Formula  Symmetry  Case  Method  Remark  Result
triclinic Co3Ge2MoSi2  P1  -  PET-OMat-S (machine-learned potential)  -  polycrystalline transverse sound velocity 3.104 km s⁻¹; Debye temperature from elastic wave velocities 440.9 K
YPd3Au4  I4/mmm  -  GGA-PBEsol  -  DOS within ~0.2 eV of EF 0.539 states/eV per atom; G_Hill 33.99 GPa; Hill Young's modulus EH 95.13 GPa; C11 184.9 GPa; C12 128.1 GPa; C13 151.2 GPa
V2Mo  I4/mmm  -  GGA-PBEsol  -  mean atomic volume 13.6 A^3/atom
tetragonal Cu2HgS4Si  I-42m  -  GGA-PBEsol  -  direction-averaged hole mass mh (harmonic mean) 0.326 m_e; G_Hill 30.44 GPa; Hill Young's modulus EH 81.59 GPa; C11 112.8 GPa; C12 75.45 GPa
(100)-oriented tetragonal Cl5NiRb2 surface  I4mm  7.0 Å film  DFT-LDA  -  electron affinity 5.75 eV
NbPtSi  Pnma  (010) surface, 3.8 Å film  HISS  -  DOS within ~0.2 eV of EF 0.450 states/eV per atom
hexagonal C  P6/mmm  -  r2SCAN+rVV10  -  unit-cell edge length a 2.457 Å; lattice constant c 3.540 Å
(110)-oriented cubic CoMoNb2 surface  Fm-3m  6.6 Å film  HSE06 hybrid DFT  doubtful  work function φ 4.52 eV